substitutional H on an O site (H_O) in low-density amorphous InGaZnO4 (5.24 g/cm³), mean over sites
functional: DD-PBE0
remark: a learned potential made the glass; not checked against measurements
reaction energy per H for filling the vacancy from H2 gas (negative = favorable), charge state 0 when empty and +1 when filled, Fermi level at the CBM: 0.29 eV
reaction energy per H for filling the vacancy from H2 gas (negative = favorable), charge state +2 when empty and +1 when filled, Fermi level at the CBM: -1.29 eV